First-principles data

At the r2SCAN+rVV10 level, monoclinic C14H12MnN6O6 (space group P2_1/c) shows a formation energy of -0.38 eV/atom. According to r²SCAN, orthorhombic Ta3MnFe2 (space group Cmmm) has a formation energy of -0.06 eV/atom. According to r2SCAN+rVV10, trigonal BaEuCu2Sb2 (space group P-3m1) has a formation energy of -0.84 eV/atom. At the r²SCAN level, orthorhombic YRhSi3 (space group Cmmm) shows a formation energy of -0.77 eV/atom. According to r²SCAN, Ti6IrCu (space group I4/mmm) has a formation energy of -0.31 eV/atom. According to r²SCAN, Li2PaTi2S6 (space group C2/m) has a formation energy of -1.68 eV/atom. According to r²SCAN, hexagonal K3SmGa3B12S12I (space group P6_322) has a formation energy of -0.94 eV/atom. At the r²SCAN level, monoclinic WFeP (space group P2_1/m) shows a formation energy of -0.26 eV/atom.